{"formula": "amorphous InGaZnO4 cooled from the melt at 3 K/ps", "case": "O atom (bonded to 1 In, 1 Ga and 1 Zn; 3.60 Å from the defect) at interstitial H (charge -1; as H on metal; nearest metals In at 1.9 Å, In at 2.0 Å, Ga at 2.7 Å, Ga at 2.8 Å and Zn at 3.0 Å)", "xc": "r2SCAN meta-GGA", "remark": "not checked against measurements; a learned potential made the glass; usually not the lowest form at this charge; without the cell's charged background, about 0.2 eV higher per unit of positive charge; with the core hole its sign may differ", "O 1s binding energy shift in the initial-state approximation, relative to the O mean in the pristine film [eV]": -0.15, "O 1s binding energy shift without final-state effects, relative to the same atom in the absence of the defect [eV]": 0.06}